Computed values

| crystal | symmetry | case | method | remark | result |
|---|---|---|---|---|---|
| 3C-SiC | F-43m, cubic | Mn on the Si site, total magnetization (μB): 4 for q = -1, 5 for q = -2 | r2SCAN meta-GGA | one charge would lose its carrier to a band; such values missed their lab check | emission width at 0 K (hole capture at charge -2) 0.34 eV |
| monoclinic HfO$_2$ | P2$_1$/c, monoclinic | H–W defect pair (H$_{i}$–W$_{Hf}$), M$_{tot}$ = 2 μ_B at q = -1, M$_{tot}$ = 1 μ_B at q = -2, metastable state at q = -1 | HSE06 hybrid DFT | the host also self-traps holes; such values missed their lab check | emission width at 0 K (hole capture at charge -2) 0.50 eV |
| α-Al$_2$O$_3$ | - | Au on the Al site, total magnetization (μB): 0 for q = +2, 1 for q = +1 | HSE06 hybrid DFT | such values missed their lab check | emission width at 0 K (electron capture at charge +2) 0.79 eV |
| zinc-blende GaP | F-43m | Sb on Ga's site, net spin 0 μB at charge +2 and 1 μB at charge +1 | r2SCAN meta-GGA | such values missed their lab check | emission width at 0 K (electron capture at charge +2) 0.19 eV; emission width at 0 K (hole capture at charge +1) 0.19 eV |